First-principles data

Task: estimate the TASK result for V_O near the a-Al2O3/a-InGa3Zn2O8 interface (1.2 Å into the a-Al2O3 from interface 1) (remark: one site in one model; shallow levels aren't counted; a nearby site is lower; a lower state of another sort isn't counted; includes a wider rearrangement of the stack; a lower structure may be missing).
Answer: stable charge state at the a-InGa3Zn2O8 VBM 2 e and stable defect charge for the Fermi level at the bottom of the conduction band of amorphous InGa3Zn2O8 0.00 e